DFT results

DFT (r2SCAN) run on Ta3NbN4 in C2 (remark: doubtful) finished: mean electron mass = 0.51 m_e
DFT (PBE) run on Si2GeO6 in C2, +0.5% uniaxial strain along [010] finished: mean electron mass = 0.55 m_e
DFT (LDA) run on GeSi5N8 in Pm, under biaxial strain of -0.75% in the (100) plane (remark: doubtful) finished: mean electron mass = 0.84 m_e
DFT (PBEsol) run on tin carbide (SnC) in P3m1 finished: mean electron mass = 0.09 m_e
DFT (PBE) run on Ag2TaSbO6 in R-3 finished: mean electron mass = 0.29 m_e
DFT (LDA) run on Cu2ScAlO4 in C2/m finished: mean electron mass = 0.72 m_e
revPBE run on La3YO6 in P3m1, -2% strain applied along the [1-100] axis finished: mean electron mass = 1.70 m_e
DFT (LDA) run on ScCu2GaO4 in P312, +3% biaxial strain in the (0001) plane finished: mean electron mass = 0.60 m_e